DFT results

We ran HSE on Ta on W's site next to a vacancy of W in 2H-WS2 (space group P63/mmc) (remark: Ta_W–v_W(-3) may not be converged; shallow levels aren't counted) and found that its lowest stable net charge is -3 e.
We ran r²SCAN on a (10-11)-oriented Ba6Ga5O surface (space group R-3c) (top layer a half layer of O, then Ga) and found that its work function φ is 2.76 eV.